First-principles data

RhPt in P4/mmm, #123 by DFT-PBEsol => DOS within ~0.4 eV of EF 1.559 states/eV per atom, direction-averaged ωp 9.209 eV, intraband plasma frequency ωp (E ∥ ab) 9.065 eV, bare c-axis plasma frequency ωp,c 9.490 eV, bulk resistivity × MFP, directional mean 3.218 10⁻¹⁶ Ω m², (ρλ)_ab 3.291 10⁻¹⁶ Ω m²
AuPb4 in Ccce, #68 by DFT-PBE (remark: doubtful: the average over energy may be far from the value at the Fermi level itself, and can even change the other way) => DOS within ~0.4 eV of EF 0.497 states/eV per atom
ZrPtSSe3 in P3m1, #156, neutral zirconium monovacancy, 24-atom supercell by rev-vdW-DF2 => DOS within ~0.4 eV of EF 0.438 states/eV per atom
Si7C2Ge5 in R3m, #160 by DFT (LDA) (remark: doubtful) => DOS within ~0.4 eV of EF 0.105 states/eV per atom
RuCuAl2 in Amm2, neutral Ru vacancy (next to 8 Al, 1 Cu and 5 Ru), 24-atom cell by DFT-PBEsol => DOS within ~0.4 eV of EF 0.327 states/eV per atom
Ti4Co7Ge6 in Im-3m, Au substituting for Co (4-fold site), 7.14% Au by DFT-PBE (remark: doubtful) => DOS within ~0.4 eV of EF 0.736 states/eV per atom, electron spin polarization in an energy window around EF 7.70 %
Ta3Nb3C5N in Pm by DFT-r2SCAN (remark: doubtful: the cells may differ in a second way, such as a distortion that only some of them made, so their differences needn't come from the stated change) => DOS within ~0.4 eV of EF 0.368 states/eV per atom, E_mix (ref. TaNbN2 and TaNbC2, both Pm) -12.07 meV atom⁻¹
LiPdGaCl6 in P-31c, #163, cobalt atom occupying a gallium lattice site, 1 out of 4 by vdW-DF => DOS within ~0.4 eV of EF 0.527 states/eV per atom
Pd2Cu3 in P4/mmm, #123, gold atom occupying a copper lattice site (site 2 of 4), doped with 16.7% gold by DFT-PBE (remark: doubtful) => DOS within ~0.4 eV of EF 0.467 states/eV per atom
Sn4Ge3Si3 in Imm2, #44, aluminum atom occupying a tin lattice site (next to 2 Si and 2 Sn), doped with 25% aluminum by DFT-PBE => DOS within ~0.4 eV of EF 0.169 states/eV per atom
Si2GeC in P-4m2, #115 by WC => DOS within ~0.4 eV of EF 0.196 states/eV per atom
beta-Ti3Au in Pm-3n, Cu substituting for Au, 1 in 8 by WC => DOS within ~0.4 eV of EF 1.158 states/eV per atom
WTaS4 in P-3m1, #164 by DFT-r2SCAN => DOS within ~0.4 eV of EF 0.307 states/eV per atom
HfTi2N3 in P-3m1, #164, neutral boron interstitial defect, 24-atom supercell by DFT (LDA) => DOS within ~0.4 eV of EF 0.375 states/eV per atom
delafossite PdCoO2 by DFT-PBE => DOS within ~0.4 eV of EF 0.278 states/eV per atom
TaVN2 in P-6, #174, antimony atom occupying a tantalum lattice site (site 2 of 3), doped with 11.1% antimony by rev-vdW-DF2 => DOS within ~0.4 eV of EF 0.259 states/eV per atom
Pt2Si3 in P6_3/mmc, #194, neutral platinum monovacancy, 40-atom supercell by DFT-PBE => DOS within ~0.4 eV of EF 0.281 states/eV per atom
W3GeSi5 in Fmm2, #42, neutral silicon monovacancy (next to 1 Ge, 4 Si and 5 W), 27-atom supercell by DFT-PBE => DOS within ~0.4 eV of EF 0.333 states/eV per atom
TiIrO4 in Cmmm, N substituting for O (next to 2 Ir and 1 Ti), 12.5% N by DFT-PBEsol => DOS within ~0.4 eV of EF 0.288 states/eV per atom
Cu2NF in P-4m2, #115, neutral nitrogen monovacancy, 32-atom supercell by DFT-PBEsol => DOS within ~0.4 eV of EF 0.360 states/eV per atom
Ge2Si3C3Sn2 in P3m1, neutral Si vacancy (site 3 of 3), 30-atom cell by DFT-r2SCAN (remark: doubtful) => DOS within ~0.4 eV of EF 0.123 states/eV per atom
Sn2SiGe7 in Cm, #8 by DFT-PBEsol => DOS within ~0.4 eV of EF 0.066 states/eV per atom, E_mix (ref. SnGe4 and SnSi4, both C2/m) 5.838 meV atom⁻¹
Al4N3P in P3m1, #156, neutral nitrogen monovacancy (site 1 of 3), 32-atom supercell by SCAN => DOS within ~0.4 eV of EF 0.121 states/eV per atom
NaLiAg6 in C2/m, neutral Ag-on-Na antisite, 32-atom cell by DFT-PBE => DOS within ~0.4 eV of EF 0.280 states/eV per atom